Calculations on a complex of a Lu atom occupying a Hf lattice site and interstitial F in baddeleyite-type HfO2 (charge -2, atom: Lu with 7 O at 2.17 to 2.41 Å and 1 F at 2.44 Å, part of the defect) with r2SCAN meta-GGA yield a ground-state q_Bader(Lu) of 2.22 e.